Simulation summary

ordered Hf0.5Ti0.5CrN2 in P2/m, #10, using the HfTiV2N4 cell parameters; GGA-PBEsol; mean distance to the nearest neighbour: 2.084 Å; mean distance from the Cr site to its 6 nearest neighbours: 2.074 Å
ordered Mg0.5Zn0.5S0.25Se0.75 in Pm, #6, using the Cd2Zn2SSe3 cell parameters; r²SCAN; mean distance to the nearest neighbour: 2.470 Å; mean distance from the Mg site to its 4 nearest neighbours: 2.557 Å
MgSnN2 in P-6m2, #187, using the MgGeN2 cell parameters; GGA-PBE; mean distance to the nearest neighbour: 2.043 Å; mean distance from the Sn site to its 5 nearest neighbours: 2.062 Å
Pd3Sn in Pmmn, on the lattice of Ag3Sn; GGA-PBEsol; mean distance to the nearest neighbour: 2.884 Å; mean distance from the Pd site to its 12 nearest neighbours: 2.953 Å
Pa3Sb4 in I-43d, #220, +1% axial strain along [110] at fixed cross-section; r²SCAN; mean distance to the nearest neighbour: 3.125 Å; shortest distance from Sb to its first shell of neighbours: 3.122 Å; longest distance from Sb to its first shell of neighbours: 3.466 Å
VZrS2Se2, sheet; GGA-PBE; mean distance to the nearest neighbour: 2.488 Å; height between the outermost atoms: 3.339 Å; lattice constant a: 3.516 Å; lattice constant b: 6.114 Å; mean distance from the Zr site to its 6 nearest neighbours: 2.625 Å
HfSnSi2O8 in I-4m2, #119, +1.5% [100]/[001] shear strain; GGA-PBE; mean distance to the nearest neighbour: 1.721 Å; shortest distance from Sn to its first shell of neighbours: 2.124 Å; longest distance from Sn to its first shell of neighbours: 2.326 Å
vacancy-ordered double perovskite Cs2PtI6, +2.4% (111) biaxial strain, out-of-plane dimension fixed; r²SCAN; mean distance to the nearest neighbour: 3.018 Å; shortest distance from Cs to its first shell of neighbours: 4.117 Å; longest distance from Cs to its first shell of neighbours: 4.194 Å
NbW2S6, freestanding sheet, +2.4% uniaxial strain along the shortest lattice vector, other dimensions fixed; LDA; mean distance to the nearest neighbour: 2.389 Å; height between the outermost atoms: 3.079 Å; shortest distance from Nb to its first shell of neighbours: 2.431 Å; longest distance from Nb to its first shell of neighbours: 2.446 Å
Au2In in I4/mmm, #139; r²SCAN; mean distance to the nearest neighbour: 2.819 Å; lattice constant a: 3.710 Å; lattice constant c: 8.459 Å; mean distance from the In site to its 14 nearest neighbours: 3.165 Å
Mg2BVO6 in R3, #146, -4.5% axial strain along [11-20] at fixed cross-section; GGA-PBEsol; mean distance to the nearest neighbour: 1.628 Å; shortest distance from V to its first shell of neighbours: 1.689 Å; longest distance from V to its first shell of neighbours: 1.694 Å
TaWTe4 in P-6m2, +2.25% shear strain between [1-100] and [0001]; rev-vdW-DF2; mean distance to the nearest neighbour: 2.768 Å; shortest distance from Ta to its first shell of neighbours: 2.788 Å; longest distance from Ta to its first shell of neighbours: 2.795 Å